Relaxed structures from a DFT study of these cases:
- an O vacancy with 2 N in place of 2 O beside it near the interface of amorphous Al2O3 on amorphous SiO2
- an O vacancy near the interface of amorphous Al2O3 on amorphous SiO2

They can include metastable forms and reference structures, such as a clean host or a free molecule. Learned potentials proposed many of the starting structures, and made any amorphous part.

A periodic cell (Al52N2O145Si35), relaxed in r2SCAN:
234
Lattice="11 0 0 0 11 0 0 0 24.3453" pbc="T T T"
Al 5.522 0.998 0.054
Al 2.559 2.792 0.079
O 4.059 9.02 0.114
O 1.006 1.988 0.206
Si 7.152 7.386 0.207
O 4.154 2.044 0.397
Si 8.977 5.213 0.426
O 3.362 5.974 0.492
Al 6.095 4.821 0.634
O 1.773 10.293 0.747
Al 0.358 0.376 0.809
Al 10.643 2.949 0.831
Al 9.959 7.811 1.027
O 8.212 8.415 0.955
O 9.726 1.506 1.224
O 7.784 4.349 1.176
O 6.275 6.516 1.316
O 2.069 7.986 1.544
O 9.623 6.138 1.639
O 5.402 0.224 1.668
Al 4.531 9.681 1.74
O 2.679 3.449 1.763
O 5.542 3.929 2
Al 2.655 6.431 2.008
Al 4.254 2.804 2.084
O 5.87 8.687 2.345
O 10.687 8.677 2.293
O 0.022 3.684 2.384
Al 7.589 9.2 2.501
Al 1.435 9.451 2.485
O 0.541 0.081 2.623
Al 8.65 1.339 2.574
O 7.683 10.894 2.8
O 1.377 5.618 2.927
O 3.268 9.943 2.909
Al 7.249 4.098 2.975
Al 10.43 5.27 3.006
O 7.209 2.284 3.142
Al 1.686 3.837 3.168
Al 5.717 6.994 3.171
Al 6.033 0.885 3.262
O 3.925 6.636 3.329
O 4.441 1.897 3.586
O 8.53 8.282 3.62
O 8.865 4.512 3.728
O 6.374 5.416 3.896
Al 0.328 1.056 4.008
O 9.651 1.636 3.986
Al 10.384 8.165 4.041
O 1.56 2.289 4.106
O 1.137 8.695 4.21
O 3.081 4.184 4.406
O 10.342 6.404 4.379
Al 3.794 10.347 4.507
O 5.517 10.778 4.603
O 6.265 8.008 4.725
Al 3.182 2.349 4.944
Al 3.387 5.824 4.894
Al 8.033 8.222 5.328
O 3.566 8.795 5.343
O 0.156 0.027 5.448
O 2.849 0.447 5.423
Al 9.229 2.629 5.374
Al 9.31 5.348 5.438
O 10.541 3.794 5.615
Al 6.459 5.432 5.677
Al 1.899 8.327 5.698
O 9.84 8.691 5.707
O 4.797 6.345 5.944
O 7.917 6.466 5.945
Al 5.031 8.101 5.922
O 7.975 3.756 5.956
O 7.846 9.967 5.982
O 2.12 6.6 6.107
Al 9.583 10.464 6.226
Al 6.344 10.814 6.205
Al 1.529 0.141 6.529
O 9.304 1.37 6.63
O 3.306 2.659 6.613
O 6.329 1.405 6.75
O 5.771 4.287 6.85
O 10.215 5.731 7.125
O 1.63 9.41 7.133
O 5.465 9.402 7.079
Al 6.916 2.949 7.205
Al 10.905 4.109 7.272
O 1.055 1.427 7.636
Al 1.898 6.053 7.843
O 1.501 4.325 7.957
O 9.867 10.48 8.03
Al 2.488 2.743 8.084
Al 10.312 1.313 8.176
Al 4.881 4.851 8.224
O 3.545 6.088 8.434
O 10.099 3.13 8.484
Al 9.881 6.798 8.468
O 8.521 7.996 8.626
O 7.382 3.254 8.846
Al 1.74 8.886 8.843
Al 5.399 9.691 8.812
O 4.092 3.494 8.947
N 0.76 7.177 8.984
Al 8.597 9.73 8.999
O 6.999 10.537 9
O 5.925 6.03 9.067
O 3.554 8.701 9.17
O 8.769 5.678 9.402
Al 8.841 3.885 9.489
Al 7.394 6.882 9.592
Al 4.491 7.105 9.568
O 2.32 2.02 9.771
O 4.71 10.975 9.845
O 5.9 8.325 9.869
O 1.731 10.333 9.872
O 10.58 1.036 10.104
Al 6.41 0.635 10.389
Al 3.788 2.8 10.486
O 9.101 9.935 10.648
Al 1.307 0.907 10.684
O 8.015 1.354 10.715
Al 3.36 10.108 10.658
Al 0.665 7.029 10.909
Si 9.306 0.462 11.043
O 5.419 2.175 11.145
O 9.949 3.978 11.086
O 4.144 6.615 11.215
O 7.501 7.35 11.338
O 10.094 7.447 11.342
O 1.915 8.117 11.359
Al 1.015 3.847 11.638
N 2.845 3.743 11.687
Al 6.046 8.595 11.704
O 2.717 0.353 11.896
O 4.179 9.035 11.874
O 6.43 10.439 11.873
O 7.445 3.784 12.05
Si 3.295 7.663 12.075
O 0.677 2.181 12.191
O 0.99 5.612 12.171
Si 8.845 7.212 12.291
Si 8.976 4.19 12.425
Si 6.17 2.873 12.471
O 9.725 0.609 12.614
O 8.938 5.708 12.924
Si 3.416 3.589 13.244
O 5.056 3.766 13.24
Si 10.502 1.834 13.313
Si 6.225 0.065 13.411
O 6.673 1.625 13.377
O 6.078 8.123 13.38
Si 3.159 0.554 13.488
O 9.638 3.197 13.521
O 2.832 7.111 13.523
O 8.695 8.274 13.492
Si 1.729 5.938 13.698
O 4.645 10.99 13.754
O 3.145 2.113 13.889
O 2.515 4.606 14.176
Si 7.302 8.599 14.29
O 7.136 10.233 14.449
O 2.074 10.769 14.394
O 0.089 1.447 14.737
O 0.525 6.347 14.666
Si 1.056 0.393 15.503
O 7.371 7.848 15.687
Si 10.986 6.404 16.207
O 0.139 10.288 16.194
O 9.706 5.436 16.405
O 1.929 1.145 16.608
O 10.492 7.883 16.607
O 1.208 5.938 17.132
Si 6.936 7.771 17.231
O 5.469 7.103 17.333
Si 10.734 9.276 17.383
O 8.25 1.051 17.692
O 1.609 3.452 17.701
Si 8.899 5.408 17.825
O 3.108 7.86 17.847
O 7.019 9.322 17.769
O 8.263 3.902 17.896
O 7.862 6.641 17.924
Si 1.874 1.906 18.02
O 3.518 5.308 18.127
Si 1.929 4.955 18.185
O 9.458 9.803 18.201
Si 4.228 6.768 18.288
Si 8.018 10.517 18.325
O 0.869 9.098 18.498
Si 8.092 2.443 18.594
O 3.287 1.761 18.793
Si 2.376 8.802 18.924
O 0.757 1.192 18.981
O 9.946 5.785 18.993
O 3.216 10.168 18.976
O 6.575 2.286 19.165
O 1.319 5.114 19.682
Si 3.459 0.513 19.818
O 9.142 2.409 19.845
O 4.667 6.947 19.849
O 7.411 10.869 19.797
Si 6.411 1.086 20.256
Si 10.876 5.563 20.3
O 2.407 8.03 20.339
O 4.93 0.515 20.393
Si 0.798 1.031 20.621
O 2.332 0.628 20.993
Si 3.725 7.449 21.089
O 10.719 0.017 21.22
O 0.411 2.465 21.24
Si 9.866 2.958 21.205
O 9.993 4.546 21.192
O 0.167 6.773 21.28
O 6.747 1.75 21.667
O 4.424 8.731 21.805
O 9.884 8.795 22.055
O 3.481 6.292 22.162
O 9.089 2.435 22.518
Si 0.096 7.803 22.508
Si 9.883 10.35 22.463
O 8.371 10.929 22.545
Si 7.841 1.436 22.807
O 1.547 8.45 22.82
O 2.727 3.992 23.222
Si 5.095 9.214 23.164
O 5.434 10.753 23.211
Si 3.693 5.265 23.416
O 5.269 4.842 23.497
O 6.326 8.207 23.482
O 8.055 6.218 23.85
O 10.633 7.208 23.932
O 10.493 10.496 23.924
O 7.1 1.701 24.213
O 10.062 4.242 24.185
Al 2.24 8.822 24.337

A periodic cell (Al52N2O145Si35), relaxed in r2SCAN:
234
Lattice="11 0 0 0 11 0 0 0 24.3453" pbc="T T T"
Al 5.503 1.045 0.051
Al 2.545 2.836 0.097
O 4.03 9.068 0.144
Si 7.131 7.444 0.169
O 0.983 2.064 0.251
O 4.122 2.071 0.43
Si 8.897 5.245 0.405
O 3.339 6.02 0.449
Al 6.015 4.879 0.644
Al 0.323 0.456 0.84
O 1.729 10.361 0.755
Al 10.66 3.061 0.884
O 8.208 8.456 0.921
Al 9.94 7.82 1.01
O 7.703 4.396 1.169
O 9.737 1.641 1.321
O 6.241 6.587 1.274
O 2.005 8.044 1.522
O 5.41 0.274 1.674
O 9.514 6.166 1.653
O 2.645 3.495 1.784
Al 4.52 9.741 1.77
O 5.475 3.961 2.009
Al 2.738 6.554 1.967
Al 4.205 2.811 2.128
O 10.619 8.714 2.284
O 5.906 8.78 2.345
O 0.08 3.938 2.396
Al 7.631 9.257 2.472
Al 1.389 9.501 2.489
Al 8.649 1.412 2.649
O 0.521 0.141 2.656
O 7.717 10.94 2.818
O 3.239 10.049 2.927
Al 7.124 4.108 2.971
Al 10.095 5.239 3.068
Al 5.757 7.1 3.127
O 7.159 2.307 3.15
Al 1.723 3.951 3.221
O 1.754 5.769 3.232
O 4.003 6.838 3.216
Al 6.037 0.89 3.278
O 4.402 1.879 3.623
O 8.467 8.274 3.624
O 8.71 4.444 3.781
O 6.344 5.506 3.836
Al 10.338 8.149 4.025
Al 0.339 1.109 4.057
O 9.662 1.691 4.054
O 1.552 2.382 4.158
O 1.08 8.715 4.173
O 3.232 4.197 4.383
O 10.251 6.366 4.386
Al 3.769 10.528 4.522
Al 3.127 5.952 4.607
O 5.525 10.792 4.619
O 6.214 7.998 4.775
Al 3.181 2.477 5.009
O 3.462 8.966 5.332
Al 7.997 8.254 5.352
O 0.233 0.053 5.482
Al 9.293 2.591 5.519
O 2.949 0.659 5.589
Al 9.212 5.32 5.576
Al 6.261 5.692 5.593
O 10.565 3.817 5.673
Al 1.809 8.421 5.695
O 9.83 8.703 5.681
O 4.579 6.411 5.808
Al 4.888 8.176 5.876
O 7.837 6.49 5.956
O 1.986 6.692 6.044
O 7.841 9.984 6.01
O 8.114 3.733 6.144
Al 6.336 10.832 6.247
Al 9.607 10.433 6.29
Al 1.572 0.186 6.597
O 9.374 1.276 6.687
O 6.293 1.47 6.694
O 3.208 3.114 6.691
O 5.788 4.392 6.741
O 5.421 9.413 7.07
Al 6.882 3.012 7.216
O 10.126 5.761 7.2
O 1.604 9.468 7.151
Al 10.8 4.14 7.364
Al 4.227 4.398 7.488
O 1.137 1.463 7.718
Al 1.804 6.138 7.77
O 1.395 4.42 8.005
O 9.879 10.398 8.096
O 3.545 5.957 8.192
Al 10.331 1.263 8.273
Al 2.326 2.826 8.29
O 9.987 3.064 8.475
Al 9.786 6.738 8.637
O 8.438 7.897 8.727
Al 5.379 9.527 8.837
O 7.196 3.126 8.912
O 4.034 3.38 8.92
Al 1.733 8.939 8.868
N 0.774 7.21 8.973
O 3.526 8.636 9.137
Al 8.63 9.611 9.11
O 7.006 10.358 9.069
O 8.584 5.527 9.341
Al 8.696 3.729 9.54
Al 4.369 6.801 9.543
Al 7.21 6.611 9.713
O 5.69 5.474 9.825
O 5.816 7.985 9.753
O 1.843 10.495 9.774
O 4.78 10.889 9.864
O 1.771 2.565 9.962
O 10.623 0.975 10.116
Al 6.461 0.585 10.399
Al 4.869 3.794 10.403
Al 3.386 10.128 10.648
Al 1.329 1.018 10.737
O 8.088 1.248 10.691
O 9.195 9.869 10.745
Al 0.732 6.952 10.873
O 9.623 3.81 11.038
O 3.542 6.543 11.023
Si 9.395 0.416 11.094
O 10.073 7.244 11.146
O 5.734 2.296 11.205
O 7.497 7.297 11.344
Al 1.765 3.669 11.371
O 1.699 8.297 11.453
N 3.528 3.818 11.688
Al 6.046 8.483 11.693
O 4.176 8.91 11.799
O 2.733 0.323 11.88
O 6.462 10.3 11.86
O 1.175 5.423 11.992
Si 3.094 7.695 12.025
O 0.899 2.295 12.221
Si 8.893 7.145 12.227
O 7.459 3.82 12.439
Si 9.032 4.163 12.48
O 9.92 0.702 12.607
Si 6.333 2.736 12.704
O 9.058 5.705 12.93
Si 10.702 1.948 13.304
Si 3.684 3.511 13.314
O 6.866 1.399 13.422
O 6.083 7.985 13.359
O 8.731 8.224 13.418
Si 6.278 10.9 13.414
Si 3.203 0.511 13.466
O 2.775 7.064 13.474
O 9.815 3.263 13.576
Si 1.785 5.773 13.585
O 5.271 3.496 13.667
O 4.688 10.925 13.694
O 3.164 2.057 13.857
O 2.643 4.515 14.115
Si 7.334 8.441 14.253
O 2.153 10.715 14.404
O 7.132 10.053 14.477
O 0.554 6.131 14.554
O 0.244 1.486 14.732
Si 1.133 0.376 15.489
O 7.425 7.677 15.643
Si 0.039 6.311 16.095
O 0.169 10.28 16.135
O 9.739 5.388 16.369
O 10.59 7.827 16.43
O 1.991 1.084 16.643
O 1.246 5.877 17.063
Si 6.971 7.692 17.186
O 5.498 7.046 17.322
Si 10.768 9.202 17.26
O 8.325 0.988 17.646
O 1.62 3.413 17.737
O 7.041 9.262 17.678
Si 8.942 5.361 17.789
O 3.138 7.833 17.822
O 8.319 3.848 17.867
O 7.892 6.582 17.914
Si 1.903 1.867 18.039
O 3.543 5.282 18.131
O 9.473 9.688 18.083
Si 1.951 4.933 18.163
Si 8.058 10.444 18.242
Si 4.252 6.744 18.277
O 0.868 9.016 18.411
Si 8.146 2.381 18.544
O 3.313 1.749 18.828
Si 2.37 8.773 18.873
O 3.18 10.155 18.938
O 0.79 1.14 19.002
O 9.981 5.756 18.961
O 6.618 2.205 19.085
O 1.354 5.153 19.662
O 7.457 10.793 19.725
Si 3.481 0.468 19.811
O 9.178 2.364 19.817
O 4.671 6.968 19.843
Si 6.448 1.008 20.179
O 4.975 0.411 20.326
Si 10.9 5.564 20.275
O 2.388 8.033 20.309
Si 0.833 0.98 20.639
O 2.373 0.583 21.01
Si 3.705 7.465 21.063
Si 9.891 2.931 21.173
O 10.047 4.517 21.162
O 0.428 2.412 21.256
O 0.132 6.784 21.273
O 10.759 10.96 21.252
O 6.751 1.71 21.583
O 4.363 8.746 21.825
O 3.446 6.295 22.122
O 9.844 8.79 22.154
O 9.074 2.449 22.481
Si 0.074 7.788 22.523
Si 9.872 10.362 22.494
O 8.359 10.938 22.52
Si 7.823 1.45 22.752
O 1.508 8.479 22.828
O 2.694 4.014 23.221
Si 5.045 9.262 23.166
O 5.36 10.806 23.206
Si 3.662 5.288 23.38
O 5.235 4.861 23.485
O 6.302 8.282 23.463
O 8.023 6.266 23.812
O 10.647 7.161 23.953
O 10.434 10.585 23.969
O 7.074 1.737 24.152
O 10.001 4.276 24.203
Al 2.205 8.901 24.329

A periodic cell (Al52N2O145Si35), relaxed in r2SCAN:
234
Lattice="11 0 0 0 11 0 0 0 24.3453" pbc="T T T"
Al 5.437 0.954 0.093
Al 2.163 8.722 0.063
Al 2.498 2.756 0.154
Si 7.052 7.389 0.184
O 4 8.904 0.235
O 0.953 1.937 0.258
Si 8.86 5.174 0.425
O 3.128 5.982 0.426
O 4.143 2.089 0.515
Al 5.966 4.782 0.605
Al 0.309 0.306 0.792
Al 10.542 2.881 0.817
O 1.738 10.222 0.794
Al 9.832 7.762 1.098
O 8.047 8.333 1.102
O 9.623 1.438 1.188
O 7.63 4.36 1.178
O 6.049 6.523 1.188
O 9.521 6.067 1.642
O 1.881 7.922 1.626
O 5.317 0.133 1.701
O 2.579 3.481 1.81
Al 4.396 9.633 1.864
Al 2.426 6.318 1.984
O 5.401 4.097 2.106
Al 4.168 2.886 2.181
O 10.89 3.592 2.393
O 10.456 8.659 2.394
O 0.406 0.006 2.594
Al 8.576 1.312 2.567
O 5.685 8.58 2.624
Al 7.424 9.156 2.648
Al 1.302 9.398 2.567
O 7.584 10.876 2.799
Al 5.421 6.79 2.908
Al 7.124 4.15 3.026
Al 10.326 5.212 3.028
O 1.22 5.518 2.991
O 3.16 9.95 3.05
O 7.124 2.304 3.062
Al 1.52 3.708 3.245
Al 5.982 0.886 3.268
O 3.712 6.505 3.283
O 4.449 1.953 3.646
O 8.739 4.475 3.749
O 6.309 5.646 3.947
O 8.226 8.347 3.913
Al 0.288 0.982 3.98
O 9.6 1.562 3.975
O 1.637 2.076 4.034
Al 10.189 8.186 4.152
O 10.139 6.431 4.288
O 0.991 8.697 4.261
O 2.893 4.086 4.444
Al 3.804 10.345 4.638
O 5.522 10.821 4.653
Al 3.101 5.766 4.869
Al 3.195 2.356 5.014
Al 9.453 2.617 5.365
O 10.902 3.623 5.354
Al 9.105 5.42 5.386
O 0.186 0.047 5.462
O 3.509 8.842 5.476
O 2.99 0.569 5.623
Al 7.859 8.328 5.668
Al 1.812 8.367 5.74
Al 6.195 6.026 5.78
O 5.999 7.859 5.842
O 9.755 8.74 5.842
O 7.922 6.537 6.035
O 1.963 6.632 6.009
O 8.446 3.814 6.138
O 4.36 5.806 6.107
O 7.795 10.111 6.196
Al 6.298 0.033 6.281
Al 9.595 10.528 6.331
Al 1.55 0.124 6.556
O 9.411 1.409 6.666
O 6.463 1.684 6.66
O 3.561 2.978 6.792
O 10.265 5.765 6.783
Al 4.6 8.362 6.799
O 6.195 4.588 6.936
Al 0.047 4.252 6.956
Al 7.186 3.153 7.155
O 1.502 9.467 7.157
O 5.274 9.969 7.321
Al 4.533 4.407 7.477
O 1.212 1.509 7.592
O 1.603 4.496 7.65
Al 2.274 6.268 7.822
Al 2.275 2.893 8.02
O 3.347 7.93 8.025
Al 10.104 6.863 8.095
O 10.131 10.632 8.076
Al 10.456 1.448 8.176
O 10.322 3.285 8.313
O 8.994 8.166 8.581
O 3.605 5.457 8.715
N 0.805 7.107 8.785
Al 1.971 8.792 8.813
O 7.639 3.242 8.918
O 6.2 7.852 8.87
Al 5.993 9.592 8.878
O 8.851 5.78 8.982
O 4.941 3.542 9.091
Al 9.149 9.775 9.219
Al 9.135 4.079 9.339
Al 7.723 7.127 9.286
O 7.497 10.347 9.28
O 2.295 10.456 9.674
O 2.079 2.681 9.766
O 5.213 10.835 9.93
O 10.913 1.17 10.056
Al 6.335 3.361 10.083
Al 4.381 4.975 10.251
Al 1.633 1.097 10.508
O 8.398 1.312 10.635
Al 0.767 6.89 10.641
Al 6.856 0.415 10.666
O 2.189 7.941 10.669
Al 3.75 10.436 10.748
O 6.217 5.002 10.786
O 9.739 10.026 10.83
O 9.677 4.065 10.972
Si 9.736 0.602 11.112
O 7.709 7.25 11.079
Al 1.862 3.745 11.226
O 4.474 6.655 11.181
O 6.127 2.14 11.381
O 10.35 7.46 11.387
N 3.577 4.028 11.584
Al 6.175 6.517 11.75
Si 3.397 7.75 11.749
O 2.922 0.637 11.758
O 1.23 5.447 11.807
O 4.128 9.139 11.796
O 1.117 2.409 12.108
O 6.784 10.463 12.095
Si 8.997 7.274 12.179
Si 9.207 4.273 12.492
O 10.106 0.984 12.638
O 7.843 3.504 12.79
Si 6.515 2.659 12.945
O 8.941 5.808 12.866
O 2.665 7.23 13.099
Si 3.807 3.716 13.197
Si 10.983 2.184 13.281
O 6.19 7.25 13.299
O 8.606 8.304 13.345
Si 3.252 0.722 13.396
Si 1.814 5.886 13.408
O 10.308 3.63 13.479
O 5.408 3.7 13.526
Si 6.244 10.85 13.536
O 4.634 10.988 13.634
O 3.309 2.271 13.785
O 6.752 1.373 13.885
O 2.799 4.75 14.005
Si 7.191 8.173 14.174
O 2.108 10.929 14.211
O 0.624 6.186 14.45
O 6.683 9.677 14.543
O 0.385 1.731 14.762
Si 1.169 0.48 15.424
O 7.434 7.477 15.595
Si 0.109 6.321 16.009
O 0.192 10.349 15.996
O 9.802 5.411 16.316
O 10.692 7.855 16.311
O 2.085 1.032 16.619
O 1.292 5.848 16.993
Si 7.013 7.614 17.142
Si 10.829 9.243 17.128
O 5.535 7.004 17.367
O 8.339 0.959 17.566
O 7.109 9.198 17.583
O 1.667 3.379 17.671
Si 9.013 5.334 17.746
O 8.412 3.805 17.823
O 3.159 7.787 17.808
O 7.94 6.528 17.898
Si 1.962 1.84 18.004
O 9.529 9.692 17.96
Si 1.974 4.901 18.112
O 3.566 5.243 18.108
Si 8.094 10.403 18.148
Si 4.267 6.703 18.291
O 0.931 9.074 18.28
Si 8.183 2.336 18.491
O 3.356 1.721 18.814
Si 2.389 8.755 18.83
O 10.037 5.739 18.929
O 3.235 10.113 18.914
O 0.829 1.129 18.952
O 6.655 2.169 19.043
O 1.371 5.095 19.618
O 7.486 10.737 19.634
Si 3.515 0.429 19.786
O 9.192 2.264 19.779
O 4.613 6.921 19.874
Si 6.486 0.95 20.117
O 5.012 0.357 20.286
Si 10.918 5.483 20.26
O 2.331 8.02 20.276
Si 0.85 0.939 20.587
O 2.387 0.535 20.968
Si 9.883 2.839 21.143
O 10.015 4.425 21.088
Si 3.606 7.395 21.074
O 0.431 2.352 21.237
O 10.752 10.916 21.151
O 0.16 6.625 21.348
O 6.779 1.611 21.542
O 4.277 8.631 21.896
O 9.894 8.716 22.004
O 3.327 6.184 22.088
Si 9.897 10.277 22.396
O 9.071 2.346 22.457
Si 0.055 7.707 22.534
O 8.374 10.834 22.499
Si 7.817 1.34 22.735
O 1.516 8.315 22.879
O 2.595 3.908 23.245
Si 4.953 9.187 23.221
O 5.175 10.748 23.237
Si 3.517 5.217 23.383
O 5.095 4.795 23.506
O 6.292 8.3 23.489
O 7.956 6.213 23.854
O 10.512 10.456 23.852
O 10.511 7.215 23.979
O 7.019 1.609 24.118
O 9.919 4.175 24.188

A periodic cell (Al52N2O145Si35, charge -4), relaxed in r2SCAN:
234
Lattice="11 0 0 0 11 0 0 0 24.3453" pbc="T T T"
Al 5.381 0.939 0.092
Al 2.523 2.8 0.085
O 0.96 2.017 0.188
O 4.185 8.845 0.159
O 4.16 2.144 0.436
Si 8.884 5.248 0.375
O 3.103 6.021 0.385
O 2.178 10.56 0.409
Al 5.888 5.023 0.573
Al 0.644 0.329 0.718
Al 10.544 2.911 0.815
O 6.119 6.718 0.811
O 7.583 4.474 1.006
O 8.172 8.433 1.001
O 9.591 1.506 1.135
Al 9.892 7.776 1.187
O 2 8.11 1.53
O 5.267 0.067 1.63
O 2.604 3.531 1.708
O 9.497 6.086 1.667
Al 4.465 9.508 1.854
O 5.406 4.178 2.011
Al 2.506 6.464 1.974
Al 4.194 2.976 2.11
O 10.98 3.634 2.342
Al 8.521 1.332 2.478
O 10.634 8.616 2.459
O 0.661 10.98 2.506
O 5.757 8.536 2.611
Al 7.448 9.14 2.585
O 7.566 10.871 2.714
Al 1.391 9.296 2.771
O 7.043 2.296 2.912
Al 7.133 4.157 2.86
O 1.22 5.624 2.867
Al 10.292 5.165 3.042
O 3.208 9.792 3.042
Al 1.601 3.832 3.14
Al 5.907 0.886 3.16
O 3.742 6.627 3.269
O 4.376 1.932 3.487
O 8.798 4.171 3.56
Al 5.425 7.115 3.847
O 8.411 8.356 3.758
Al 0.278 0.99 3.903
O 9.595 1.57 3.864
O 6.525 5.586 3.852
O 1.493 2.234 4.02
Al 10.254 8.153 4.198
O 3.009 4.11 4.302
O 10.101 6.377 4.333
O 1.055 8.618 4.395
O 5.455 10.84 4.506
Al 3.817 10.201 4.656
Al 3.125 2.271 4.883
Al 3.245 5.758 4.863
Al 9.221 2.848 5.101
O 6.153 8.248 5.146
O 2.774 0.387 5.347
O 0.121 0.013 5.37
O 10.579 3.967 5.461
O 4.827 6.295 5.519
Al 7.916 8.387 5.495
O 3.583 8.701 5.519
Al 6.495 5.495 5.687
Al 9.277 5.514 5.653
Al 1.929 8.16 5.84
O 9.729 8.775 5.809
O 8.052 4.049 5.937
O 2.067 6.457 5.93
O 7.884 6.606 6.046
O 7.788 10.178 6.013
Al 6.284 0.072 6.088
Al 9.513 10.653 6.183
O 6.513 1.733 6.256
Al 1.485 0.059 6.5
O 9.385 1.595 6.452
O 3.394 2.566 6.545
Al 4.983 8.146 6.54
O 5.805 4.44 6.933
Al 6.998 3.111 7.115
Al 0.075 4.25 7.117
O 10.285 5.84 7.108
O 5.184 10.118 7.063
O 1.574 9.372 7.191
O 1.117 1.405 7.592
O 1.639 4.232 7.876
Al 2.599 2.67 8.041
O 9.817 10.705 7.96
Al 10.339 1.503 8.056
O 10.165 3.312 8.321
Al 4.992 4.836 8.426
Al 9.956 6.914 8.459
O 8.607 8.138 8.622
O 3.574 5.957 8.72
O 7.462 3.225 8.766
Al 5.47 9.83 8.752
Al 1.867 5.641 8.937
Al 1.687 8.874 8.936
O 4.281 3.351 8.975
Al 8.65 9.866 8.984
O 7.063 10.676 9.044
N 0.726 7.214 9.081
O 6.032 6.02 9.202
O 8.796 5.798 9.269
Al 4.648 7.312 9.255
O 3.459 8.778 9.341
Al 8.868 4.013 9.354
Al 7.449 7.003 9.549
O 2.417 2.068 9.791
O 6.009 8.473 9.846
O 4.75 0.006 9.94
O 10.579 1.223 9.992
O 1.657 10.368 9.969
Al 6.452 0.544 10.567
Al 3.953 2.713 10.555
O 9.264 10.028 10.6
Al 1.287 1.028 10.652
Al 3.347 10.137 10.673
O 8.011 1.325 10.926
Si 9.41 0.562 11.002
O 9.481 3.945 10.994
Al 0.671 6.752 10.995
O 4.551 6.946 11.238
Al 1.519 4.136 11.343
O 7.536 7.337 11.332
O 5.472 2.055 11.376
O 1.946 7.843 11.399
O 10.157 7.364 11.475
Al 5.891 8.332 11.687
N 3.241 3.77 11.829
O 2.699 0.431 11.92
O 0.799 2.503 11.995
O 4.037 9.153 12.03
O 6.423 10.294 11.98
Si 3.368 7.657 12.093
Si 8.841 7.162 12.316
O 7.271 3.791 12.405
Si 8.835 4.177 12.426
O 10.085 0.699 12.488
O 1.04 5.497 12.491
Si 6.175 2.705 12.753
O 8.868 5.685 12.995
Si 10.7 2.051 13.138
Si 3.497 3.486 13.442
O 6.032 7.959 13.413
Si 3.13 0.505 13.503
O 6.79 1.429 13.545
O 9.658 3.231 13.47
O 3.024 6.996 13.549
O 8.663 8.227 13.532
Si 6.208 10.917 13.488
O 5.104 3.441 13.719
O 4.626 0.011 13.845
Si 1.892 5.87 13.845
O 2.984 2.032 13.995
Si 7.249 8.454 14.3
O 2.669 4.553 14.387
O 2.058 10.686 14.431
O 0.248 1.608 14.595
O 7.024 10.054 14.588
O 0.789 6.395 14.906
Si 1.027 0.466 15.412
O 7.365 7.681 15.708
O 10.992 10.44 16.113
Si 0.085 6.47 16.338
O 9.819 5.474 16.538
O 1.856 1.148 16.618
O 10.525 7.955 16.636
Si 6.981 7.704 17.25
Si 10.749 9.396 17.316
O 1.183 6.064 17.441
O 5.524 7.022 17.429
O 8.268 1.05 17.725
O 1.591 3.491 17.731
O 3.174 7.877 17.811
O 7.084 9.274 17.751
Si 8.985 5.417 17.933
Si 1.828 1.925 18.008
O 8.362 3.898 17.983
O 7.922 6.628 18.012
O 9.504 9.837 18.242
Si 1.917 4.953 18.332
O 3.506 5.308 18.253
Si 4.239 6.767 18.342
O 0.984 9.289 18.339
Si 8.036 10.499 18.325
Si 8.142 2.43 18.648
O 3.251 1.765 18.77
Si 2.426 8.849 18.85
O 0.718 1.235 18.996
O 3.348 10.16 18.965
O 6.62 2.301 19.21
O 9.967 5.793 19.159
Si 3.47 0.526 19.796
O 1.315 4.986 19.841
O 7.377 10.832 19.779
O 9.158 2.34 19.921
O 4.624 7.01 19.898
Si 6.436 1.08 20.28
O 2.333 8.07 20.265
O 4.924 0.606 20.395
Si 10.887 5.49 20.462
Si 0.783 0.997 20.625
O 2.321 0.58 20.946
Si 3.606 7.469 21.105
O 10.712 10.958 21.197
O 0.405 2.399 21.316
Si 9.855 2.876 21.305
O 9.953 4.464 21.284
O 0.211 6.644 21.493
O 6.821 1.665 21.698
O 4.335 8.69 21.865
O 3.302 6.231 22.055
O 9.965 8.735 22.108
Si 9.953 10.294 22.504
O 9.089 2.334 22.606
O 8.429 10.837 22.621
Si 0.163 7.765 22.655
O 1.63 8.41 22.842
Si 7.843 1.322 22.903
O 5.204 10.808 23.145
O 2.564 3.952 23.162
Si 5.099 9.232 23.167
O 6.541 8.488 23.257
O 5.051 4.798 23.445
Si 3.492 5.254 23.36
O 8.232 6.372 23.705
O 10.65 10.47 23.917
O 10.729 7.302 24.12
O 7.016 1.544 24.249
O 9.966 4.238 24.189
Si 7.218 7.504 24.334
Al 2.341 8.917 24.331
